We ran ωB97M-V/SMD//B3LYP-D4 with 12 explicit outer waters plus a DLPNO-CCSD(T) correction found without them on the reaction of [TaO(OH)3(H2O)2] with NH3 in water to give [TaO(NH3)(OH)3(H2O)] and H2O (remark: not checked against measurements, and ωB97M-V/SMD's mean absolute error on binding constants is 1.8 log units) and found that its log10 equilibrium constant (25 °C) is 3.3.

We ran LC-ωPBE-D3(BJ)/SMD//B3LYP-D4 with no outer waters on the displacement of 2 H2O from [Hf(OH)2(H2O)6]²⁺(aq) by NH2OH(aq) to form [Hf(NH2O)(OH)(H2O)5]²⁺(aq) (ligand, in any protonation state: hydroxylamine) (remark: not checked against measurements, and ωB97M-V/SMD's mean absolute error on binding constants is 8.1 log units) and found that its log10 equilibrium constant (25 °C) is 7.6.

We ran DLPNO-CCSD(T)/CBS//B3LYP-D4 plus ωB97M-V/SMD solvation with no outer waters and a literature proton hydration energy on the formation of [AsCl2(OH)] and H2O from [AsCl(OH)2], Cl⁻ and H⁺ in aqueous solution (remark: not checked against measurements, and ωB97M-V/SMD's mean absolute error on binding constants is 8.1 log units) and found that its log10 equilibrium constant (25 °C) is 5.0.

We ran ωB97M-V/SMD//B3LYP-D4 with 12 explicit outer waters on the reaction of [Ge(OH)4] with C2H4O3 in water to give [Ge(C2H2O3)(OH)2(H2O)] and H2O (ligand, in any protonation state: glycolate) (remark: not checked against measurements, and ωB97M-V/SMD's mean absolute error on binding constants is 1.8 log units) and found that its log10 equilibrium constant (25 °C) is 4.1 and its standard free energy of reaction (ΔG°_r, 25 °C) is -23.4 kJ mol⁻¹.